formula  space group  functional  ΔHf [eV atom⁻¹]
CdPbPSb  R3m, #160  RPBE  0.15